Task: estimate the optB88-vdW//rev-vdW-DF2 result for the reaction CuI* + Si* → Cu* + SiI* on Cu(111) (remark: the same calculation in rev-vdW-DF2 missed its lab check; only an estimate, as no saddle converged; the top lies below the separated reactants or products).
Answer: activation barrier from the separately adsorbed reactants 0.17 eV

Task: estimate the rev-vdW-DF2 result for the surface reaction NH<sub>2</sub>_ads + O_ads → NH_ads + OH_ads on Si-terminated TaSi<sub>2</sub>(10-12) (remark: this method missed its lab check; the surface itself rearranges; the barrier may be too low, as DFT didn't follow the whole path).
Answer: activation barrier from the separately adsorbed reactants 1.09 eV